{"compound": "In2O3(111) (bixbyite, clean surface)", "system": "O atom (in HO2; bonded to H and O, and to In of the surface) of reacted H2O2 (split into HO2 (on In) and H (on O)), adsorbed at a surface density of 0.56 × 10¹⁴ per cm²", "method": "r2SCAN on r2SCAN+rVV10 geometries", "remark": "other products may be lower; less sure, as electrons probably drifted into a level that the hole pulls down", "Bader charge on core-ionised O, counting the hole's positive charge [e]": -0.50, "adsorbate's uptake of Bader electrons in response to core ionisation (overstates the charge transfer)": 0.38}